Computed values

Formula & Symmetry & Theory & D(E) averaged from about 0.4 eV below to about 0.4 eV above E$_{F}$ [states/eV per atom] \\
\hline
cubic Al$_{2}$CV$_{3}$ & P4$_{1}$32 & r2SCAN+D3(BJ)-ATM & 0.485 \\